Calculated properties

Q: What does r2SCAN on r2SCAN+rVV10 geometries give for an S atom (in FeHS; bonded to H and Fe; accepting an H bond from O) of the adsorbed product of the step O-Fe(C5H5)* + H2S → O-Fe(SH)* + CpH (earlier: FeCp2 binds at O-H and loses Cp as CpH) on α-cristobalite SiO2(101) surface with 4.9 single silanol groups per nm² (coverage 0.61 × 10¹⁴ cm⁻²) (remark: the product may have lower forms; less sure, as electrons probably drifted into a level that the hole pulls down)?
A: The Bader charge of S with the core hole (hole charge included) is -0.29 e and the gain in QTAIM electron population of the adsorbate due to the core hole (exaggerates the charge transfer) is 0.22.

Q: What does DFT-r2SCAN give for a S_{i} center in Ti5Si3 (titanium silicide) (space group P63/mcm, no. 193) (most stable position, S coordination: 6 Ti)?
A: The Bader charge on S is -1.52 e and the V_Bader(S) is 18.1 Å³.

Task: estimate the DFT-r2SCAN result for the Nb_{Mo}-V_{S} associate in molybdenite (MoS2) (space group P63/mmc, no. 194) (2H polytype, at the measured lattice, charge -1, atom: S with 2 Mo at 2.37 Å and 1 Nb at 2.41 Å, 2.4 Å from the defect) (remark: the vacancy's electrons may be shared out unevenly).
Answer: net Bader charge on S in the ground state -0.74 e and defect-induced change in the Bader charge on sulfur -0.12 e

Q: What does r2SCAN on r2SCAN+rVV10 geometries give for an S atom (bonded to H and C, and to Hf of the surface; donating an H bond to O) of intact adsorbed BuSH on pristine (-111) facet of m-HfO2 (coverage 0.76 × 10¹⁴ cm⁻²)?
A: The net Bader charge of the sulfur atom in the ground state is -0.17 e, the Bader charge of S with the core hole (hole charge included) is -0.15 e and the gain in QTAIM electron population of the adsorbate due to the core hole (exaggerates the charge transfer) is 0.23.